Compound; Space group; Theory; Result
CuGaI3Br; P1; HSE06; "calculated smallest valence-to-conduction band separation at the same k-point 3.04 eV; calculated Eg (with SOC) 2.77 eV; calculated direct band gap with SOC 2.81 eV"
BaCa3Rh; Pm-3m; r2SCAN; heat of formation -0.23 eV/atom